Crystal, Symmetry, experiment, Theory, Remark, Result
cubic KTaO₃, -, "band gap = 3.5 eV (perovskite, approximate)", DFT-HSE06, -, theoretical band gap 3.6 eV
Ti3As2S6, R-3m, -, DFT-r2SCAN, -, energy of formation -1.2 eV per atom
"GaSb:Zn ([Zn] = 10^18.1 cm⁻³, growth temperature 675 °C, anion share 0.5)", -, -, VASP (PBEsol), "in holes, at the solubility limit", log10 of the doping limit per cm³ 20.68
Hg₂CdCl₆, P3̄1m, -, r2SCAN+rVV10, -, volume 25 Å³ per atom
cation-first GaP/Si₇Ge at +1% strain with Ga–Si pairs, -, -, DFT-PBEsol, -, size of the barrier's strain 1.49 %
Ti₆Nb₄Al₃Sn₃, P6̄2m, -, DFT-r2SCAN, -, density 6.14 g/cm³; cohesive energy 4.93 eV/atom; states at Fermi level 0.453 per eV per atom
Ba6PdPt2Te, C2/m, -, r2SCAN+rVV10, -, energy of formation -0.8 eV per atom
"layer of InAs on +1%-strained In₂PAs, starting with the cation plane", -, -, our DFT code (LDA), positive if it keeps its carrier in the second material, valence band offset -0.136 eV; conduction band offset -0.268 eV